Computed values

Ti-Ru-Ga compound Ti₂Ru₃Ga (P4/mmm) | PBEsol (remark: doubtful) | density of states within about 0.2 eV of the Fermi level: 0.455 states/eV per atom
LuZrPSe (R3m) | rev-vdW-DF2 | density of states within about 0.2 eV of the Fermi level: 0.297 states/eV per atom | mean Fermi velocity: 3.351 10⁵ m/s
ScAgCuCd (F-43m) | r2SCAN+rVV10 | density of states within about 0.2 eV of the Fermi level: 0.579 states/eV per atom | mean Fermi velocity: 5.451 10⁵ m/s
SrCuO2 (Cmcm), -3% biaxial strain in the (010) plane | optPBE-vdW (remark: doubtful: a missing or small moment may come from starting with too little spin, or none) | density of states within about 0.2 eV of the Fermi level: 0.189 states/eV per atom